Computed values

OH-terminated α-cristobalite SiO₂(101) with 4.9 single Si-OH groups per nm², band of the bend of OH bonded to Si (the lower in wavenumber of 2 such; one mode per cell) at the reacting site after the step O-Ru(EtCp)* + N2H4 → O-Ru(NHNH2)* + EtCpH (earlier: Ru(EtCp)(dmpd) binds at O-H and loses dmpd as Hdmpd; dmpd = 2,4-dimethylpentadienyl), simulation cell of 1.6 nm² / r²SCAN+rVV10 (remark: such values missed their lab check in r2SCAN+rVV10; the product may have lower forms) / vibrational frequency in the harmonic approximation: 1050 cm^-1 / harmonic frequency with H replaced by D: 793 cm^-1